{"formula": "Ni8Cu3ZnGa2Ge5", "sg": "P1", "xc": "DFT (r2SCAN)", "remark": "−0.98 eV and −0.65 eV on other faces", "atomic hydrogen adsorption energy minus CH3 adsorption energy from the r²SCAN meta-GGA [eV]": -0.66}